Calculated properties

[RPBE//r2SCAN+rVV10] H-covered GaN(0001), strained by −3.0% in its plane, reaction H* + H* → H2(g) (recombinative desorption) at two neighbouring top atoms (Ga-H and Ga-H), H on three top atoms in four, 0.99 nm² cell (remark: r2SCAN+rVV10 missed its lab check on barriers): activation barrier = 2.41 eV, reverse barrier (from the adsorbed products) = 0.36 eV